First-principles data

| Compound | Case | Functional | Remark | Result |
|---|---|---|---|---|
| Gd-doped tetragonal (P42/nmc) ZrO2 with Gd on 6.25% of cation sites and compensating vacancies on 1.56% of O sites | epitaxially strained to the (001) plane of the polar phase at -1% biaxial strain, in its own lowest-energy orientation, single Zr30Gd2O63 SQS | r²SCAN+rVV10 | - | effective coordination of Gd atoms 7.7; average length of bonds to Gd 2.339 Å; effective coordination of Zr atoms 6.7; average length of bonds to Zr 2.152 Å; effective coordination of O atoms 3.4; average length of bonds to O 2.161 Å |
| gadolinium-doped Hf0.5Zr0.5O2 in the polar Pca2_1 phase, Gd on 6.25% of cation sites with compensating V_O on 1.56% of O sites | (001) film, equibiaxial strain -1%, one SQS realization, cell contents Hf15Zr15Gd2O63 | r²SCAN+rVV10 | - | effective coordination of Gd atoms 6.4; average length of bonds to Gd 2.286 Å; effective coordination of Hf atoms 6.7; average length of bonds to Hf 2.124 Å; effective coordination of Zr atoms 6.6; average length of bonds to Zr 2.134 Å |
| Gd-doped tetragonal (P42/nmc) HfO2 with Gd on 6.25% of cation sites and compensating vacancies on 1.56% of O sites | epitaxially strained to the (001) plane of the polar phase at -1% biaxial strain, in its own lowest-energy orientation, single Hf30Gd2O63 SQS | r²SCAN+rVV10 | the tetragonal cell is distorted, and is tetragonal only on average; the atoms moved further after the cell was relaxed, which leaves some stress | effective coordination of Gd atoms 7.7; average length of bonds to Gd 2.335 Å; effective coordination of Hf atoms 6.6; average length of bonds to Hf 2.127 Å; effective coordination of O atoms 3.4; average length of bonds to O 2.137 Å |